First-principles data

At the PBE+U level, PbVAlO4 in #64 shows a net moment of 0.00 μB/atom.
According to HSEsol, a 2D sheet of CoVS2Br2 (in-plane strain: +2.25%, biaxial) (remark: doubtful: the run may have ended in a false, metastable or unconverged electronic or spin state) has a net moment of 0.34 μB/atom.